germanium antimonide [Fm-3m, No. 225], (001) slab, 11.4 Å thick film by LDA -> work function 4.84 eV
Al$_2$PAs [P3m1, No. 156] by PBE -> lattice constant a 3.964 Å, lattice parameter c 6.512 Å, density 2.996 g cm⁻³, mean nearest-neighbour distance 2.412 Å, closest atom–atom distance 2.394 Å